Simulation summary

crystal, case, method, remark, result
amorphous HfO2 film surface with an areal OH density of 6.7/nm², "tetrakis(dimethylamido)hafnium adsorbed on a full inhibitor layer of methanesulfonic acid (bound by MeSO3H + OH* → CH3SO3* + H2O; 4.2 per nm²), less one molecule per cell,, lateral cell area 1.19 nm², under 10 Pa of gas", transition-state theory on HSE06-D3(BJ)//r²SCAN+rVV10, not checked against measurements; one patch of a glass that a learned potential made; the reference layer relaxed to a lower form; with estimated vibrations, "log10 θ_mol,eq (fractional, non-reactive) at 250 °C -6.2"
HCl adsorbed on bare β-Si3N4(10-10), "coverage 0.76 per nm², reacted: split into Cl (on Si) and H (on N), 1 Cl-H bond opened", ωB97M-V//r²SCAN+rVV10, not checked against measurements; other products may be lower, "energy of reactive adsorption from the gas phase, negative for exothermic adsorption -4.30 eV"